Calculated properties

[r²SCAN+rVV10] RbLuMgTe₃ (space group P2₁/m): calculated band gap = 1.96 eV